DFT results

1. amorphous Ge8Se92: r²SCAN+rVV10 (remark: a learned potential made the glass) density 4.194 g/cm³, Young's modulus 11.9 GPa, mean coordination 2.16, mean bond length 2.365 Å, formation energy 0.0184 eV/atom
2. glassy Si0.5Al0.35Y0.15OxNy (N/(N+O) = 0.22): r²SCAN+rVV10 (remark: a learned potential made the glass) density 3.286 g/cm³, Young's modulus 132 GPa, mean coordination of the cations 4.53, mean bond length 1.871 Å, formation energy -2.73 eV/atom
3. glassy Ta0.5Bi0.38Ti0.12O2.06: r²SCAN+rVV10 (remark: a learned potential made the glass) density 7.761 g/cm³, Young's modulus 73.9 GPa, mean coordination of the cations 5.65, mean bond length 2.105 Å, formation energy -2.55 eV/atom
4. glassy Si0.51B0.49OxNy (N/(N+O) = 0.15): r²SCAN+rVV10 (remark: a learned potential made the glass) density 2.135 g/cm³, Young's modulus 58.2 GPa, mean coordination of the cations 3.46, mean bond length 1.535 Å, formation energy -2.43 eV/atom